Computed values

Calculations on Ag5Te4 (I4/m) with r2SCAN+rVV10 yield a formation energy of 0.0 eV/atom.